Calculated properties

hexagonal GaN, Li substitutional on Ga neighboring a Mn substitutional on Ga, charge -2, Cs symmetry, local vibrational mode: the 8th highest of 8, in a phonon gap by DFT (r2SCAN) (remark: its lab check passed, but had no case like this) => isotope shift of the harmonic wavenumber (⁶Li in place of ⁷Li at the defect's Li) 6.1 cm-1, isotope shift of the harmonic wavenumber (¹⁵N in place of ¹⁴N at an N 2.13 Å from the defect's Li) -4.3 cm-1
cuprite (Cu$_{2}$O), Cu vacancy neighboring H in an interstitial position, charge 0, C3v symmetry, local vibrational mode: the 3rd highest of 5, mostly of atoms other than the defect's H, in a phonon gap by DFT (r2SCAN) (remark: its lab check passed, but had no case like this; may depend on the cell's size and k-points) => isotope shift of the harmonic wavenumber (D in place of the defect's H) -6.6 cm-1, harmonic H/D wavenumber ratio (D in place of the defect's H) 1.014
zinc-blende ZnS [F-43m], H in an interstitial position, charge +1, C3v symmetry, local vibrational mode: the 4th highest of 4 found about its light atoms, mostly of atoms other than the defect's H, in a phonon gap by DFT (r2SCAN) (remark: its lab check passed, but had no case like this) => isotope shift of the harmonic wavenumber (³⁴S in place of ³²S at an S 1.34 Å from the defect's H) -1.9 cm-1
cubic Y2O3 [Ia-3], interstitial O, charge +1, C1 symmetry, local vibrational mode: the only one, mainly a stretch of O-O by DFT (r2SCAN) (remark: its lab check passed, but had no case like this) => isotope shift of the harmonic wavenumber (¹⁸O in place of ¹⁶O at the defect's O) -29.6 cm-1, isotope shift of the harmonic wavenumber (¹⁸O in place of ¹⁶O at an O 1.35 Å from the defect's O) -29.1 cm-1
3C-SiC [F-43m], B substitutional on Si neighboring antisite C on the Si sublattice, 3C polytype, charge +1, Cs symmetry, local vibrational mode: the 5th highest of 6, mostly of atoms other than the defect's C and B, in a phonon gap by DFT (r2SCAN) (remark: its lab check passed, but had no case like this; the structure may be metastable in r2SCAN) => isotope shift of the harmonic wavenumber (¹⁰B in place of ¹¹B at the defect's B) 2.5 cm-1, isotope shift of the harmonic wavenumber (¹³C in place of ¹²C at a C 1.64 Å from the defect's B) -11.0 cm-1
zinc-blende InP [F-43m], N on P's site next to O on P's site, charge +1, Cs symmetry, local vibrational mode: the 4th highest of 6 by DFT (r2SCAN) (remark: the structure may be metastable in r2SCAN) => isotope shift of the harmonic wavenumber (¹⁸O in place of ¹⁶O at the defect's O) -19.9 cm-1
HfO2 [Pca21], Mg on Hf's site next to N on O's site, charge +2, at a 3-fold site of O, C1 symmetry, local vibrational mode: the highest of 2 by DFT (r2SCAN) (remark: its lab check passed, but had no case like this) => isotope shift of the harmonic wavenumber (¹⁵N in place of ¹⁴N at the defect's N) -22.8 cm-1
zinc-blende AlAs, Be substitutional on Al neighboring an O substitutional on As, charge 0, C3v symmetry, local vibrational mode: the 6th highest of 7, in a phonon gap by DFT (r2SCAN) (remark: its lab check passed, but had no case like this) => isotope shift of the harmonic wavenumber (¹⁸O in place of ¹⁶O at the defect's O) -8.8 cm-1
cubic GaP, Mg substitutional on Ga neighboring a N substitutional on P, charge -1, C3v symmetry, local vibrational mode: the highest of 3, 2-fold degenerate by DFT (r2SCAN) => isotope shift of the harmonic wavenumber (¹⁵N in place of ¹⁴N at the defect's N) -16.1 cm-1
hexagonal La$_{2}$O$_{3}$ [P-3m1], N substitutional on O neighboring a Zr substitutional on La, charge -2, at a 6-fold site of O, Cs symmetry, local vibrational mode: the only one, mainly a stretch of Zr-N by DFT (r2SCAN) (remark: its lab check passed, but had no case like this) => isotope shift of the harmonic wavenumber (¹⁵N in place of ¹⁴N at the defect's N) -4.5 cm-1
cubic GaAs, N substitutional on As neighboring an O substitutional on As, charge +1, Cs symmetry, local vibrational mode: the highest of 6, mainly a stretch of Ga-N by DFT (r2SCAN) => isotope shift of the harmonic wavenumber (¹⁵N in place of ¹⁴N at the defect's N) -16.3 cm-1